compound, symmetry, case, method, remark, E_surf [J/m²], measured
yttrium nickel borocarbide (YNi2B2C), I4/mmm, "(100) facet, 5.3 Å film", DFT-PBE, doubtful: it includes the strain energy of another functional's geometry, 2.16, -
CoNi2Si6, Immm, "(100) surface, 7.5 Å film", DFT (r2SCAN), doubtful: it includes the strain energy of another functional's geometry, 1.53, -
C54-titanium disilicide (110), -, 8.2 Å film, DFT-PBE, doubtful: it includes the strain energy of another functional's geometry, 2.20, -
palladium diantimonide (PdSb2), Pa-3, "(111) facet, 7.5 Å film", DFT-PBEsol, -, 1.03, -
rock-salt titanium nitride (001), Fm-3m, 8.4 Å film, DFT (LDA), doubtful: it includes the strain energy of another functional's geometry, 1.85, -
In3Ga2P4As (11-20), R3m, 4.1 Å film, PET-OMAD-S (machine-learned potential), -, 0.56, -
In2Ga2AlAs5, Cm, "(010) surface, 4.1 Å film", DFT-PBEsol, -, 0.54, -
hcp titanium (0001), -, 4.6 Å film, CHGNet 0.3.0 (machine-learned potential), -, 0.65, Ti (P63/mmc): mean surface energy = 1.7 J/m²